Simulation summary

According to PBEsol, TaW2B6 in R-3m (-1.5% uniaxial strain along [11-20]) has a density of states within about 0.2 eV of the Fermi energy of 0.304 states/eV per atom, an E<sub>strain</sub> of 3.146 meV per atom and an applied uniaxial stress (σ > 0 for tension) of -7.846 GPa.

At the PBEsol level, Ga<sub>2</sub>AlAsSb<sub>2</sub> in I-4m2 ([110] axis strained by -3%, remaining dimensions unchanged) shows a density of states within about 0.2 eV of the Fermi energy of 0.359 states/eV per atom, an E<sub>strain</sub> of 8.372 meV per atom and an applied uniaxial stress (σ > 0 for tension) of -4.197 GPa.

According to SevenNet-0 (machine-learned potential), iron thiochromite in C2/m ((001) in-plane biaxial strain of -1.6%) has an E<sub>strain</sub> of 2.185 meV per atom and a half-trace of the in-plane stress tensor (compression negative) of -1.681 GPa.

At the HSE06 level, rock-salt ZnTe in Fm-3m (remark: doubtful) shows a Fermi-surface average of v<sub>F</sub> of 6.386 10⁵ m/s.